Computed values

Formula	Symmetry	Case	Method	Curie-Weiss temperature from linear response [K]
Cd₃MnFe₄Ga₄S₁₆	No. 1	transition: Curie	r2SCAN linear response	-1462